Computed values

CmAs(001) surface (Fm-3m) (14.5 Å thin film) was studied in optB86b-vdW+SOC, where its DOS near EF (about ±0.2 eV) equals 0.176 states/eV per atom, its maximum atom-resolved spin moment equals 6.460 μ_B and its largest absolute orbital contribution to an atom's magnetic moment equals 0.110 μ_B.